formula & space group & case & theory & remark & magnetic moment per atom [Bohr magnetons per atom] \\
\hline
Ba$_2$CoZnO$_2$S$_2$ & P3m1 & - & B3PW91 & - & 0.38 \\
PdNi2In & P4/mmm & - & LDA (VWN) & - & 0.10 \\
TiCoNi2 & P4/mmm & - & GGA-PBEsol & - & 0.18 \\
CaCoF$_5$ & C2/m & (001) biaxial strain, ε = -3% & DFT-LDA & - & 0.00 \\
Rh$_4$Au$_2$Ni$_5$ & P$\bar{1}$ & at the lattice parameters of Co$_2$Rh$_4$Ni$_5$ & HISS & doubtful & 0.78 \\
Co$_2$IrNi$_3$Ga$_2$ & P$\bar{4}$m2 & - & HSE06 hybrid DFT & - & 0.60 \\
FeCo$_2$Rh & Pmm2 & - & BLYP & not the ground state & 1.46 \\
W$_2$FeB$_2$ & P4/mbm & - & DFT-LDA & - & 0.31 \\